Calculations on monoclinic YLu₃Sb₂Te₂ (Cm) with hybrid DFT (HSE06) yield a density of states within about 0.2 eV of the Fermi level of 0.357 states/eV per atom.
With hybrid DFT (HSE06), we obtain for orthorhombic LaYPt₂ (Amm2) (biaxially strained by +1.6% in the (001) plane, cell otherwise fixed) a density of states within about 0.2 eV of the Fermi level of 0.558 states/eV per atom, a mean Fermi velocity of 5.451 10⁵ m/s, an energy relative to the unstrained cell of 7.493 meV/atom and a mean in-plane stress, positive in tension of 3.044 GPa.
Calculations on tetragonal CaMgAu₂Si (I4̄m2) (constrained to the CaMgAu₂Al lattice) with PBEsol+D3 yield a density of states within about 0.2 eV of the Fermi level of 0.525 states/eV per atom.
Calculations on monoclinic TiVS₄ (P2/m) with r²SCAN+D3(BJ) yield a density of states within about 0.2 eV of the Fermi level of 0.355 states/eV per atom, a spin polarisation near the Fermi level of 82.66 %, a shear modulus (Hill average) of 30.92 GPa, a Young's modulus (Hill average) of 74.87 GPa, a largest spin moment on one atom of 1.129 μB and a Poisson's ratio (Hill average) of 0.210.
With HSE12s, we obtain for NbVN2 (Imm2) (+2.4% uniaxial strain along [001], other dimensions held) a density of states within about 0.2 eV of the Fermi level of 0.041 states/eV per atom.
With DFT (r2SCAN), we obtain for hexagonal SrZnSi (P6₃/mmc) a density of states within about 0.2 eV of the Fermi level of 0.178 states/eV per atom, a Drude plasma energy (mean over directions) of 1.732 eV, a Drude plasma energy (in the basal plane) of 2.020 eV, a Drude plasma energy (along c) of 0.916 eV, a resistivity times mean free path, ρλ (mean over directions) of 73.56 10⁻¹⁶ Ω m² and a resistivity times mean free path, ρλ (in the basal plane) of 57.01 10⁻¹⁶ Ω m².
With optB86b-vdW, we obtain for monoclinic NbRh (P2₁/m) a density of states within about 0.2 eV of the Fermi level of 0.835 states/eV per atom and a mean Fermi velocity of 4.205 10⁵ m/s.
With OFR2, we obtain for Ti2Ru (Cmcm) a density of states within about 0.2 eV of the Fermi level of 0.767 states/eV per atom and an energy relative to the P4/mmm structure of -25.82 meV/atom.
Calculations on orthorhombic Sr₂AuZn (Amm2) with DFT (PBEsol) yield a density of states within about 0.2 eV of the Fermi level of 0.606 states/eV per atom, a mean Fermi velocity of 4.303 10⁵ m/s, a shear modulus (Hill average) of 14.73 GPa, a Young's modulus (Hill average) of 38.62 GPa, a Drude plasma energy (mean over directions) of 3.846 eV and a resistivity times mean free path, ρλ (mean over directions) of 19.43 10⁻¹⁶ Ω m².
With vdW-DF3-opt2, we obtain for Au2AgNiIn2 (C2) a density of states within about 0.2 eV of the Fermi level of 0.430 states/eV per atom.
Calculations on monoclinic CuPtAg₄ (C2/m) with hybrid DFT (HSE06) yield a density of states within about 0.2 eV of the Fermi level of 0.264 states/eV per atom, a shear modulus (Hill average) of 35.44 GPa, a Young's modulus (Hill average) of 96.34 GPa, a Poisson's ratio (Hill average) of 0.359, a longitudinal speed of sound in a polycrystal of 3.710 km/s and a transverse speed of sound in a polycrystal of 1.740 km/s.
Calculations on tetragonal Y₄FeRuNi₂ (I4/mmm) (under biaxial strain of -2.25% in the (110) plane) with r²SCAN+rVV10 yield a density of states within about 0.2 eV of the Fermi level of 0.380 states/eV per atom, an energy relative to the unstrained cell of 12.77 meV/atom and a mean in-plane stress, positive in tension of -4.981 GPa.
Calculations on Sc4PSe3 (Pm-3m) (+2% biaxial strain in the (111) plane) with HSE03 (remark: doubtful) yield a density of states within about 0.2 eV of the Fermi level of 0.502 states/eV per atom.
Calculations on tetragonal AuB (I4/mmm) with rev-vdW-DF2 yield a density of states within about 0.2 eV of the Fermi level of 0.263 states/eV per atom and a mean Fermi velocity of 10.06 10⁵ m/s.
With DFT (r2SCAN), we obtain for monoclinic TaTiMo₂Si₄ (Pm) a density of states within about 0.2 eV of the Fermi level of 0.445 states/eV per atom.
Calculations on Ni3ZnC (Pm-3m) (+1.6% biaxial strain in the (001) plane) with DFT (r2SCAN) yield a density of states within about 0.2 eV of the Fermi level of 0.912 states/eV per atom, an energy relative to the unstrained cell of 6.627 meV/atom and a mean in-plane stress, positive in tension of 6.166 GPa.
Calculations on orthorhombic W₃VCN (Imm2) with LDA (VWN) yield a density of states within about 0.2 eV of the Fermi level of 0.411 states/eV per atom.
Calculations on rhombohedral CaRhZn₂ (R3m) (constrained to the CaAgZn₂ lattice) with hybrid DFT (HSE06) yield a density of states within about 0.2 eV of the Fermi level of 0.407 states/eV per atom and a mean Fermi velocity of 6.096 10⁵ m/s.
With DFT (PBEsol), we obtain for cubic TiFeNiAl (F4̄3m) (under biaxial strain of +3% in the (001) plane) a density of states within about 0.2 eV of the Fermi level of 0.742 states/eV per atom, a mean Fermi velocity of 2.877 10⁵ m/s, a largest spin moment on one atom of 0.000 μB, an energy relative to the unstrained cell of 13.93 meV/atom and a mean in-plane stress, positive in tension of 6.952 GPa.
With DFT (r2SCAN), we obtain for tetragonal TaHfW₃ (I4mm) (constrained to the TaNbW₃ lattice) a density of states within about 0.2 eV of the Fermi level of 0.791 states/eV per atom, a Drude plasma energy (mean over directions) of 6.762 eV, a Drude plasma energy (in the basal plane) of 7.313 eV, a resistivity times mean free path, ρλ (mean over directions) of 6.967 10⁻¹⁶ Ω m², a resistivity times mean free path, ρλ (in the basal plane) of 5.916 10⁻¹⁶ Ω m² and a resistivity times mean free path, ρλ (along c) of 10.81 10⁻¹⁶ Ω m².
Calculations on MnPd2Ga (Fm-3m) with OFR2 yield a density of states within about 0.2 eV of the Fermi level of 0.461 states/eV per atom, a mean Fermi velocity of 6.828 10⁵ m/s, a spin polarisation near the Fermi level of -17.97 % and a largest spin moment on one atom of 3.879 μB.
Calculations on trigonal Ge₄Si₃C (P3m1) with DFT (PBEsol) yield a density of states within about 0.2 eV of the Fermi level of 0.097 states/eV per atom.
With SOGGA, we obtain for CaCuO2 (P4/mmm) (+2% biaxial strain in the (100) plane) a density of states within about 0.2 eV of the Fermi level of 0.177 states/eV per atom, a mean Fermi velocity of 6.663 10⁵ m/s, an energy relative to the unstrained cell of 5.978 meV/atom and a mean in-plane stress, positive in tension of 4.327 GPa.
Calculations on rhombohedral Ga₂Al₂PSb₃ (R3m) with DFT (PBEsol) yield a density of states within about 0.2 eV of the Fermi level of 0.045 states/eV per atom.
Calculations on tetragonal RuNiAgAl₂ (I4mm) (biaxially strained by +2.25% in the (001) plane, cell otherwise fixed) with v2-sregTM yield a density of states within about 0.2 eV of the Fermi level of 0.404 states/eV per atom.
With r²SCAN+rVV10, we obtain for trigonal MgIr₂Sn₂ (P3̄m1) (under biaxial strain of +0.75% in the (112̄0) plane) a density of states within about 0.2 eV of the Fermi level of 0.375 states/eV per atom.
With hybrid DFT (HSE06), we obtain for tetragonal ZrGaAl₂ (I4/mmm) a density of states within about 0.2 eV of the Fermi level of 0.244 states/eV per atom, a mean Fermi velocity of 8.437 10⁵ m/s, a shear modulus (Hill average) of 88.80 GPa, a Young's modulus (Hill average) of 209.9 GPa, an elastic constant C11 of 200.4 GPa and an elastic constant C12 of 102.4 GPa.
Calculations on RhPdCuAl (F-43m) (at 3 GPa) with WC yield a density of states within about 0.2 eV of the Fermi level of 0.274 states/eV per atom and a mean Fermi velocity of 6.358 10⁵ m/s.
Calculations on LuScTe (P4/nmm) with SOGGA yield a density of states within about 0.2 eV of the Fermi level of 0.838 states/eV per atom.
Calculations on tetragonal Cu₃PtGa₄ (P4/mmm) with DFT (r2SCAN) (remark: doubtful) yield a density of states within about 0.2 eV of the Fermi level of 0.313 states/eV per atom.
With hybrid DFT (HSE06), we obtain for NbZnIn2 (P4/mmm) a density of states within about 0.2 eV of the Fermi level of 0.457 states/eV per atom, a mean Fermi velocity of 5.546 10⁵ m/s, a shear modulus (Hill average) of 50.18 GPa, a Young's modulus (Hill average) of 130.3 GPa, an elastic constant C11 of 158.3 GPa and an elastic constant C12 of 75.75 GPa.
Calculations on orthorhombic TiV₂Sb (Ama2) with DFT (r2SCAN) yield a density of states within about 0.2 eV of the Fermi level of 1.238 states/eV per atom.